Si3N4 with an amorphous structure, reaction Si-N + NH3 → Si-NH2 + H-N of one molecule with one Si-N bond, bond selected as typical, Si–N distance 1.74 Å, first shell of 4 N for the attacked Si and 3 Si for the leaving N, Si–N–Si angles involving the bond 109°, 130° | r2SCAN on r2SCAN+rVV10 geometries (remark: barely checked against measurements; a learned potential made the glass; probably about 0.2 eV too low, to judge by coupled cluster on molecules; the attacked bond doesn't fully break; a higher saddle may lie on the way) | E_TS (vs. free gas + empty glass) 3.03 eV
a-SiO2 with a surface OH coverage of 4.1 per nm², reaction O-[C2H6ClSi]* + Hf(NMe2)4 → O-Hf(NMe2)3* + [C2H6ClSi]NMe2 (Hf(NMe2)4 = tetrakis(dimethylamido)hafnium) at a full inhibitor layer of dichlorodimethylsilane (bound by SiMe2Cl2 + H* → SiC2H6Cl* + HCl; 2.8 per nm²), less one molecule per cell,, simulation cell cross-section 1.45 nm² | ωB97M-V//r2SCAN+rVV10 (remark: not checked against measurements; from a constrained structure, not a true saddle; one patch of a glass that a learned potential made; the slab has a lower form; the true top may be higher) | saddle-point energy relative to the isolated reactants -0.26 eV | activation barrier from the adsorbed state 0.64 eV
clean (100)-oriented TiN surface, reaction Mo(NtBu)2(NMe2)2 → Mo(NtBu)2(NMe2)* + NMe2* (Mo(NtBu)2(NMe2)2 = bis(tert-butylimido)bis(dimethylamido)molybdenum) at a full inhibitor layer of bis(dimethylamino)dimethylsilane (bound by SiMe2(NMe2)2 → SiC4H12N* + C2H6N*; 1.1 per nm²), simulation cell cross-section 1.78 nm² | r2SCAN+rVV10 (remark: not checked against measurements) | saddle-point energy relative to the isolated reactants 0.56 eV | activation barrier from the adsorbed state 1.46 eV | change in transition-state energy due to the inhibitor (inhibited − uninhibited, most favorable site on each) 3.58 eV
bare copper(111), reaction HfCp(NMe2)3 → C11H22HfN3* + H* (by C-H scission; HfCp(NMe2)3 = (cyclopentadienyl)tris(dimethylamido)hafnium) at a full inhibitor layer of butyl(dimethylamino)dimethylsilane (bound by SiMe2(nBu)(NMe2) → SiC8H20N* + ½ H2; 1.3 per nm²), less one molecule per cell,, simulation cell cross-section 1.48 nm² | rev-vdW-DF2//r2SCAN+rVV10 (remark: not checked against measurements) | saddle-point energy relative to the isolated reactants -0.34 eV | activation barrier from the adsorbed state 0.72 eV | change in transition-state energy due to the inhibitor (inhibited − uninhibited, most favorable site on each) 0.00 eV | energy of the adsorbed products relative to the separated reactants -0.49 eV
a-Al2O3 with a surface OH coverage of 7.2 per nm², reaction phenol → OPh* + H* (by O-H scission), simulation cell cross-section 1.11 nm² | r2SCAN+rVV10 (remark: this method missed its lab check on barriers; a lower path may exist; one patch of a glass that a learned potential made; the slab has a lower form) | saddle-point energy relative to the isolated reactants -0.53 eV
TiO2 with an amorphous structure, reaction Ti-O + NH3 → Ti-NH2 + H-O of one molecule with one Ti-O bond, site selected for a low-lying product state, Ti–O distance 1.79 Å, first shell of 5 O for the attacked Ti and 2 Ti for the leaving O, Ti–O–Ti = 138° | r2SCAN on r2SCAN+rVV10 geometries (remark: barely checked against measurements; a learned potential made the glass; other bonds change too; probably about 0.2 eV too low, to judge by coupled cluster on molecules; the search is unsure in glasses with a metal; the attacked bond doesn't fully break) | E_TS (vs. free gas + empty glass) 1.24 eV | activation energy E_a from the lowest-energy pre-reaction state at the bond 1.67 eV
bare tungsten(110), reaction Mo(CO)6 → Mo(CO)5* + CO* at a full inhibitor layer of aniline (bound by aniline → C6H6N* + ½ H2; 2.0 per nm²), less one molecule per cell,, simulation cell cross-section 1.48 nm² | optB88-vdW//r2SCAN+rVV10 (remark: not checked against measurements; from a constrained structure, not a true saddle; other bonds change too) | saddle-point energy relative to the isolated reactants -4.96 eV | change in transition-state energy due to the inhibitor (inhibited − uninhibited, most favorable site on each) -0.46 eV
a-HfO2 with a surface OH coverage of 6.7 per nm², reaction [C4H9O3P]H* + HfCp(NMe2)3 → [C4H9O3P]Hf(C5H5)(NMe2)2* + HNMe2 (HfCp(NMe2)3 = (cyclopentadienyl)tris(dimethylamido)hafnium) at a full inhibitor layer of butylphosphonic acid (bound by BuPO3H2 + OH* → PC4H10O3* + H2O; 3.3 per nm²), less one molecule per cell,, simulation cell cross-section 1.19 nm² | r2SCAN+rVV10 (remark: not checked against measurements; from a constrained structure, not a true saddle; one patch of a glass that a learned potential made) | saddle-point energy relative to the isolated reactants -0.75 eV | activation barrier from the adsorbed state 0.47 eV
Si4O5N2 with an amorphous structure, reaction Si-N + HF → Si-F + H-N of one molecule with one Si-N bond, on average for 3 bonds taken as representative | r2SCAN on r2SCAN+rVV10 geometries (remark: barely checked against measurements; a learned potential made the glass; probably about 0.2 eV too low, to judge by coupled cluster on molecules; at some sites the attacked bond doesn't fully break; at some sites a higher saddle may lie on the way) | E_TS (vs. free gas + empty glass) 1.04 eV | activation energy E_a from the lowest-energy pre-reaction state at the bond 1.39 eV
hydrogenated amorphous silicon carbon nitride (SiCN:H) with 39 at.% H (model composition Si36N22C28H54), reaction Si-C + H2S → Si-SH + H-C of one molecule with one Si-C bond, at a typical Si–C linkage of 1.84 Å, target Si bonded to 2 N and 2 C, leaving C to 2 H and 2 Si, with Si–C–X angles of 106°, 113° and 114° | PBE0-D3(BJ) on r2SCAN+rVV10 geometries (remark: barely checked against measurements; the glass is a bond-switching model; probably about 0.2 eV too low, to judge by coupled cluster on molecules) | E_TS (vs. free gas + empty glass) 1.91 eV | activation energy E_a from the lowest-energy pre-reaction state at the bond 1.34 eV
amorphous MoO3 with 4.1 OH per nm² (a model of molybdenum's native oxide), reaction [C2H5O]* + MoCl5 → Cl* + [C2H5O]MoCl4 at a full inhibitor layer of ethanol (bound by EtOH + OH* → C2H5O* + H2O; 3.4 per nm²), 1.46 nm² cell | optB88-vdW//r2SCAN+rVV10 (remark: not checked against measurements; from a constrained structure, not a true saddle; one patch of a glass that a learned potential made; the products lie above the transition state) | saddle-point energy relative to the isolated reactants -0.93 eV
silicon-rich hydrogenated amorphous silicon nitride (SiN:H) with 13% H (modelled as Si52N56H16), reaction Si-H + HF → Si-F + H2 of one molecule with one Si-H bond, at one 1.49 Å bond picked for a low product, with the attacked Si bonded to 1 H and 3 N, and the leaving H to 1 Si | PBE0-D3(BJ) on r2SCAN+rVV10 geometries (remark: barely checked against measurements; the glass is a bond-switching model; probably about 0.2 eV too low, to judge by coupled cluster on molecules) | E_TS (vs. free gas + empty glass) 1.23 eV | activation energy E_a from the lowest-energy pre-reaction state at the bond 1.38 eV